Computed values

HSE06 on r²SCAN geometries run on amorphous In-Ga oxide (In:Ga = 3:1), O atom (neighbours In at 2.12 Å (which has 5 O), In at 2.16 Å (5 O), In at 2.27 Å (5 O), In at 2.34 Å (4 O); 3.14 Å from the defect) at an O vacancy holding one H (charge -1; as H on metal; the missing O was bonded to 4 In; nearest metals Ga at 1.6 Å, In at 2.2 Å, In at 2.3 Å, In at 2.6 Å and In at 3.7 Å) (remark: such values missed their lab check; a learned potential made the glass; it may ionize in a larger cell; metals trap two of the electrons, and in HSE06 such forms are almost never as stable as charge +1) finished: nuclear quadrupole coupling constant C_Q of ¹⁷O = -2.41 MHz, η_Q = 0.73
r²SCAN with semicore states run on amorphous indium gallium zinc oxide with an atomic ratio of In:Ga:Zn = 1:3:2, O atom (bonded to 1 In and 2 Ga at 1.84 to 2.13 Å), pristine, quenched model 4 (remark: such values missed their lab check; a learned potential made the glass) finished: nuclear quadrupole coupling constant C_Q of ¹⁷O = 5.28 MHz
r²SCAN run on amorphous indium gallium zinc oxide with an atomic ratio of In:Ga:Zn = 1:3:6, O atom (bonded to 1 Ga and 3 Zn at 1.84 to 2.04 Å), pristine, quenched model 1 (remark: such values missed their lab check; a learned potential made the glass) finished: nuclear quadrupole coupling constant C_Q of ¹⁷O = -2.25 MHz, η_Q = 0.06
HSE06 on r²SCAN geometries run on amorphous InGaZnO4, O atom (bonded to 2 In, 1 Ga and 1 Zn; 3.61 Å from the defect) at an O vacancy holding one H (charge +1; as H on metal; the missing O was bonded to 3 In and 1 Ga; nearest metals Ga at 1.9 Å, In at 2.2 Å, In at 2.4 Å, In at 2.6 Å and Ga at 3.6 Å) (remark: such values missed their lab check; a learned potential made the glass) finished: nuclear quadrupole coupling constant C_Q of ¹⁷O = 4.10 MHz
HSE06 on r²SCAN geometries run on amorphous indium gallium zinc oxide with an atomic ratio of In:Ga:Zn = 2:1:2, O atom (of a hydroxyl; neighbours Zn at 1.97 Å (which has 5 O), In at 2.25 Å (6 O); H at 0.983 Å; 0.98 Å from the defect) at interstitial H (charge +1; as a hydroxyl; nearest metals Ga at 2.3 Å, Zn at 2.5 Å, In at 2.5 Å, Ga at 2.6 Å and Zn at 2.9 Å) (remark: such values missed their lab check; a learned potential made the glass) finished: nuclear quadrupole coupling constant C_Q of ¹⁷O = -4.81 MHz, η_Q = 0.52
HSE06 on r²SCAN geometries run on amorphous indium gallium zinc oxide with an atomic ratio of In:Ga:Zn = 3:2:1, O atom (bonded to 2 In and 1 Ga; 3.45 Å from the defect) at interstitial H (charge -1; as a hydroxyl; nearest metals Ga at 2.4 Å, In at 2.8 Å, In at 2.9 Å, In at 3.1 Å and Ga at 3.1 Å) (remark: such values missed their lab check; a learned potential made the glass; metals trap two of the electrons, and in HSE06 such forms are almost never as stable as charge +1; includes a lasting rearrangement of the glass) finished: nuclear quadrupole coupling constant C_Q of ¹⁷O = 5.25 MHz
LAK on r²SCAN geometries run on amorphous In-Ga-Zn oxide (In:Ga:Zn = 1:4:1), O atom (bonded to 3 Ga; 2.83 Å from the defect) at an O vacancy holding one H (charge +1; as H on metal; the missing O was bonded to 3 Ga; nearest metals Ga at 1.8 Å, Ga at 2.0 Å, Ga at 2.1 Å, Ga at 2.8 Å and Ga at 3.4 Å) (remark: such values missed their lab check; a learned potential made the glass) finished: nuclear quadrupole coupling constant C_Q of ¹⁷O = 4.52 MHz
r²SCAN run on amorphous In-Ga-Zn oxide (In:Ga:Zn = 10:1:1), O atom (bonded to 3 In; 2.76 Å from the defect) at an O vacancy (charge +2; the missing O was bonded to 3 In and 1 Zn; nearest metals In at 2.5 Å, In at 2.5 Å, In at 2.6 Å, Zn at 2.7 Å and In at 3.3 Å) (remark: such values missed their lab check; a learned potential made the glass) finished: nuclear quadrupole coupling constant C_Q of ¹⁷O = 5.29 MHz, η_Q = 0.29
HSE06 on r²SCAN geometries run on amorphous indium gallium zinc oxide with an atomic ratio of In:Ga:Zn = 4:2:3, O atom (bonded to 1 In, 1 Ga and 1 Zn at 1.85 to 2.08 Å), pristine, quenched model 2 (remark: such values missed their lab check; a learned potential made the glass) finished: nuclear quadrupole coupling constant C_Q of ¹⁷O = 4.22 MHz
HSE06 on r²SCAN geometries run on amorphous indium gallium zinc oxide with an atomic ratio of In:Ga:Zn = 2:1:1, O atom (bonded to 2 In and 1 Zn; 2.59 Å from the defect) at an O vacancy holding one H (charge +1; as H on metal; the missing O was bonded to 3 In and 1 Zn; nearest metals Zn at 1.9 Å, In at 2.2 Å, In at 2.4 Å, In at 2.6 Å and In at 3.5 Å) (remark: such values missed their lab check; a learned potential made the glass) finished: nuclear quadrupole coupling constant C_Q of ¹⁷O = 5.13 MHz
HSE06 on r²SCAN geometries run on amorphous In-Ga-Zn oxide (In:Ga:Zn = 1:1:2), O atom (neighbours In at 2.13 Å (which has 5 O), In at 2.21 Å (5 O), In at 2.23 Å (6 O), In at 2.27 Å (6 O); 2.52 Å from the defect) at interstitial H (charge -1; as H on metal; nearest metals Zn at 1.5 Å, In at 2.0 Å, In at 3.3 Å, Zn at 3.6 Å and In at 3.7 Å) (remark: such values missed their lab check; a learned potential made the glass; usually not the lowest form at this charge; includes a lasting rearrangement of the glass) finished: nuclear quadrupole coupling constant C_Q of ¹⁷O = -3.51 MHz, η_Q = 0.43
r²SCAN run on amorphous Ga2O3, O atom (bonded to 3 Ga; 3.77 Å from the defect) at interstitial H (charge -1; as H on metal; nearest metals Ga at 1.6 Å, Ga at 2.3 Å, Ga at 2.6 Å, Ga at 2.7 Å and Ga at 3.1 Å) (remark: such values missed their lab check; a learned potential made the glass; usually not the lowest form at this charge; includes a lasting rearrangement of the glass) finished: nuclear quadrupole coupling constant C_Q of ¹⁷O = 5.58 MHz, η_Q = 0.23